First-principles data

Ge3O2Sc4Y2 (I4/mmm) by SevenNet-0 (machine-learned potential) => GH 30.60 GPa, Hill-averaged Young's modulus 81.61 GPa, c11 129.5 GPa, c12 81.97 GPa, c13 53.77 GPa, c33 108.7 GPa
B8HfNb4Ta (C2/m) by PET-OMat-S (machine-learned potential) => GH 202.4 GPa, Hill-averaged Young's modulus 483.5 GPa, highest zone-center phonon frequency of the computed cell 726.9 1/cm, energy relative to the composition-weighted average of HfNb2B4 and TaNb2B4 in their Immm forms -5.383 meV atom⁻¹, ν_VRH 0.195, polycrystalline longitudinal elastic wave velocity vl 7.673 km/s
Co4Ni3 (Immm) by PET-OMat-S (machine-learned potential) => GH 93.87 GPa, Hill-averaged Young's modulus 240.5 GPa, ν_VRH 0.281, polycrystalline longitudinal elastic wave velocity vl 5.840 km/s, polycrystalline transverse sound velocity 3.223 km/s, Debye temperature from elastic constants 483.6 K
AlBiO4 (Cmmm) by DFT (PBEsol) => GH 90.92 GPa, Hill-averaged Young's modulus 233.8 GPa, ν_VRH 0.286, polycrystalline longitudinal elastic wave velocity vl 6.414 km/s, polycrystalline transverse sound velocity 3.513 km/s, Debye temperature from elastic constants 520.2 K
Sc3CuAg2Se6 (P-31m) by DFT (PBEsol) => GH 26.54 GPa, Hill-averaged Young's modulus 71.60 GPa, highest zone-center phonon frequency of the computed cell 266.2 1/cm, ν_VRH 0.349, polycrystalline longitudinal elastic wave velocity vl 4.324 km/s, polycrystalline transverse sound velocity 2.082 km/s
ordered Hg0.25Mg0.25Zn0.5Te (Pm) by DFT (r2SCAN) => GH 18.47 GPa, Hill-averaged Young's modulus 48.54 GPa, highest zone-center phonon frequency of the computed cell 260.7 1/cm, energy relative to the composition-weighted average of HgZn3Te4 and HgMg3Te4 in their Pmm2 forms 6.740 meV atom⁻¹, ν_VRH 0.314, polycrystalline longitudinal elastic wave velocity vl 3.446 km/s
Mg4NiCu2 (R-3m) by SevenNet-l3i5 (machine-learned potential) => GH 19.38 GPa, Hill-averaged Young's modulus 52.55 GPa, c11 96.61 GPa, c12 57.58 GPa, c13 39.01 GPa, c33 87.30 GPa
AtNTh (P4/nmm) by PET-MAD-S 1.6+D3(BJ) (machine-learned potential) => GH 25.92 GPa, Hill-averaged Young's modulus 62.28 GPa, c11 125.8 GPa, c12 23.17 GPa, c13 12.49 GPa, c33 32.01 GPa